DFT results

## Bi2SSeTe (C2/m, No. 12)
r2SCAN+D3(BJ) results
heat of formation: -0.4 eV atom⁻¹

## Zn2Ge2Sb3P (C2, No. 5)
DFT (r2SCAN) results
harmonic average of the effective mass of holes over crystal directions: 0.088 m_e
polycrystalline shear modulus in the Voigt-Reuss-Hill approximation: 36.04 GPa
Young's modulus (Voigt–Reuss–Hill average): 89.78 GPa
formation energy referenced to the I-42d phases of ZnGeP2 and ZnGeSb2: 27.05 meV/atom
VRH Poisson's ratio: 0.245
polycrystalline P-wave velocity: 4.467 km/s

## (10-10) Ca2PdAl3 surface (P63/mmc, No. 194), d_slab = 14.5 Å
HSE03 results
calculated band-gap energy: 0.0 eV

## (10-11) SrMn2F6 surface (P-31m, No. 162), d_slab = 3.5 Å
optB88-vdW results
electron affinity (EA): 2.3 eV

## thortveitite-type YPS
HSEsol results
calculated largest spacing between adjacent energy levels near the Fermi level: 6.567 eV
calculated E_gap (HOMO-LUMO): 6.567 eV

## orthorhombic beryllium silicon nitride, As-for-Si substitution, substitution level 1/8
DFT (r2SCAN) results
cell spin magnetic moment: 1 Bohr magnetons
maximum atom-resolved spin moment: 0.227 Bohr magnetons

## (110) Fe2CuAl3 surface (P4/mmm, No. 123), d_slab = 4.1 Å
MACE-MPA-0 (machine-learned potential) results
surface formation energy: 1.5 J/m2

## Sc3AlO (Pm-3m, No. 221), Ge-for-Al substitution, substitution level 1/8
DFT (PBEsol) results
energy of substitution: -0.4 eV

## HfCuGa (P-62m, No. 189)
hybrid DFT (HSE06) results
atomic volume: 16 Å³/atom

## Ta2CrFe3 (R-3m, No. 166)
DFT (r2SCAN) results
DOS within ~0.4 eV of EF: 0.797 states/eV per atom
spin polarization near the Fermi level: 31.69 %
maximum atom-resolved spin moment: 2.287 Bohr magnetons

## (100) gadolinium ditelluride surface (P4/nmm, No. 129), d_slab = 8.8 Å
hybrid DFT (HSE06) results
magnetization M: 2.3 μB/atom

## zirconium trialuminide (C2/m, No. 12)
DFT (r2SCAN) results
DOS within ~0.4 eV of EF: 0.245 states/eV per atom

## ordered Ta0.8125Nb0.1875 (Amm2, No. 38), neutral Ta vacancy (site 2 of 7), calculated in a cell of 32 atoms
DFT (r2SCAN) results
mean radial shift ⟨Δr⟩ of the defect's first neighbours (negative if inward): -0.154 Å
maximum host-atom displacement: 0.165 Å

## O3-sodium titanium disulfide (R-3m, No. 166), neutral Na self-interstitial, calculated in a cell of 28 atoms
AM05 results
DOS within ~0.4 eV of EF: 0.568 states/eV per atom

## Mn2Se3 (R-3, No. 148)
PBEsol+DMFT results
maximum dynamically screened moment of a d shell in the paramagnetic state: 3.175 Bohr magnetons
largest equal-time local magnetic moment of any d shell: 3.441 Bohr magnetons

## MgNiSi (Pnma)
DFT (PBEsol) results
atomic volume: 14 Å³/atom